Computed values

Q: What does r²SCAN+rVV10 give for a shorted FeCAP made of (001)-oriented Pca21 Hf0.5Zr0.5O2 and (100)-oriented, oxygen-terminated RuO2 electrodes (8 cation planes thick, ordered alloy, rutile RuO2 strained to fit the film, abrupt single-domain model, polarization counted from cubic fluorite, polarized from bottom to top, with one O moved from the film's outermost layer into the electrode at the top interface, one per 79 Å², neutral cell, planes counted from the interface that the polarization points away from) (remark: not checked against measurements; the film became distorted at an interface)?
A: The layer-resolved defect-induced band shift vs. E_F (cation layer 7) is -0.24 eV and the layer-resolved defect-induced band shift vs. E_F (cation layer 8) is -0.23 eV.

Task: estimate the r²SCAN+rVV10 result for (001)-oriented polar orthorhombic Hf0.5Zr0.5O2 (space group Pca2_1) between short-circuited (110)-oriented chromium electrodes (8 cation planes thick, ordered alloy, bcc Cr strained to fit the film, abrupt single-domain model, polarization counted from cubic fluorite, polarized from bottom to top, with one O moved from the film's outermost layer into the electrode at the top interface, one per 79 Å², neutral cell, planes counted from the interface that the polarization points away from) (remark: not checked against measurements; the electrode is strained by up to 5.4%).
Answer: layer-resolved defect-induced band shift vs. E_F (cation layer 7) -0.08 eV and layer-resolved defect-induced band shift vs. E_F (cation layer 8) -0.09 eV

Q: What does r²SCAN+rVV10 give for (001)-oriented polar orthorhombic Hf0.5Zr0.5O2 (space group Pca2_1) between short-circuited (110)-oriented molybdenum electrodes (8 cation planes thick, ordered alloy, bcc Mo strained to fit the film, abrupt single-domain model, polarization counted from cubic fluorite, polarized from bottom to top, with one added O atom between cation planes 7 and 8 from the bottom, one per 79 Å², neutral cell, planes counted from the interface that the polarization points away from) (remark: not checked against measurements; the defect may be spread over several sites)?
A: The layer-resolved defect-induced band shift vs. E_F (cation layer 7) is 0.27 eV and the layer-resolved defect-induced band shift vs. E_F (cation layer 8) is 0.04 eV.